Simulation summary

InAlS2 (C2/c)
functional: r2SCAN
mean electron effective mass: 0.21 electron masses